Simulation summary

tetragonal Cu2STe in P4mm, freestanding sheet, layer count 1 by LDA (remark: doubtful) -> DOS within ~0.2 eV of E_F 0.432 states/eV per atom